GFN1-xTB (tight binding) predicts that Si₂CGe (No. 31) (ε_biax = -0.75% in the (001) plane) has a volume per atom of 16.0 Å3/atom.
PBE gives palladium monocarbide (No. 225) a volume per atom of 10.9 Å3/atom.